First-principles data

clean (0001) surface of cobalt in comparison with amorphous SiO2 bearing 4.1 OH per square nanometer, initial uptake of bis(cyclopentadienyl)dihydridomolybdenum with no inhibitor, precursor supplied at 10 Pa | transition-state theory on optB88-vdW//r2SCAN+rVV10 (no better than guessing on published processes) (remark: r2SCAN+rVV10 missed its lab check on sticking probabilities; first steps on ideal surfaces, not a film's selectivity; one patch of a glass that a learned potential made; the limits are for a further step that takes 1 s or no time; the slab has a lower form; this approach missed its lab check on selectivity; uptake on Co(0001) may be too high; uptake on SiO2 may be too high) | lower bound on the base-10 logarithm of the uptake rate on Co(0001) relative to SiO2 at 150 °C 0.0 | lower bound on the base-10 logarithm of the uptake rate on Co(0001) relative to SiO2 at 250 °C 1.1 | upper bound of log_10(r_Co(0001)/r_SiO2), r = uptake rate, at 150 °C 2.9 | upper bound of log_10(r_Co(0001)/r_SiO2), r = uptake rate, at 250 °C 3.2